| crystal | symmetry | theory | remark | formation energy per atom [eV/atom] |
|---|---|---|---|---|
| NbScBa2O6 | #25 | MACE-MPA-0+D3(BJ) (machine-learned potential) | - | -3.25 |
| V2Ti2CN | #12 | DFT-LDA | doubtful: it includes the strain energy of another functional's geometry | -1.02 |
| ZrCr2N3 | Immm | SevenNet-l3i5 (machine-learned potential) | - | -0.77 |
| ZrBaO2Cl2 | #99 | GGA-PBEsol | - | -2.70 |
| Ag2SiTeO6 | #146 | PBE+D3 | doubtful: it includes the strain energy of another functional's geometry | -1.03 |
| Sn5CdS6 | #35 | MACE-MPA-0 (machine-learned potential) | doubtful: it includes the strain energy of another functional's geometry | -0.30 |
| LuAlN2 | P4/mmm | PET-OMat-S (machine-learned potential) | - | -1.28 |
| Zn7S5Se2 | I-4m2 | PBE+D3 | - | -0.75 |
| InCoAgPd3 | #156 | GGA-PBE | - | -0.11 |
| ZnSnMg2O4 | #107 | GGA-PBE | doubtful: it includes the strain energy of another functional's geometry | -1.76 |
| AlGa5P5Sb | #156 | vdW-DF | doubtful: it includes the strain energy of another functional's geometry | -0.34 |
| BiVO4 | P2/m | GGA-PBE | - | -1.51 |